Calculated properties

[DFT-LDA] polar orthorhombic (Pca21) ZrO₂ with V on 6.25% of the cation sites and N on 3.12% of the anion sites, zero external stress, one Zr₃₀V₂O₆₂N₂ SQS supercell, one domain, index 1 for the long axis and 3 for the polar axis, pointing along P relative to fluorite (remark: not checked against measurements; functionals disagree widely): piezoelectric strain constant d33 = -4.7 pm/V, clamped-film piezoelectric coefficient d33,f along c = -7.71 pm/V
[hybrid DFT (HSE06)] Zn/Ge co-substituted wurtzite GaN with cation-site fractions of 12.5% Zn and 12.5% Ge, stress-free, Ga₃₆Zn₆Ge₆N₄₈ SQS supercell, one configuration, monodomain (remark: the same calculation in r2SCAN+rVV10 missed its lab check): piezoelectric strain constant d33 = 2.5 pm/V, piezoelectric strain constant d31 = -1.3 pm/V, piezoelectric strain constant d15 = -3.0 pm/V, clamped-film piezoelectric coefficient d33,f along c = 1.83 pm/V